Simulation summary

At the rev-vdW-DF2 level, the band of the symmetric Si-H stretch of SiH2 bonded to Cl and O (one mode per cell) at the reacting site after the step O-SiMe3* + SiH2Cl2 → O-SiH2Cl* + SiMe3Cl (earlier: SiMe3(NMe2) binds at O-H and loses NMe2 as HNMe2) on α-cristobalite SiO2(101) with 4.9 single silanols per nm² (1.6 nm² cell) (remark: the product may have lower forms) shows a bond length averaged over the stretching bonds of 1.483 angstrom.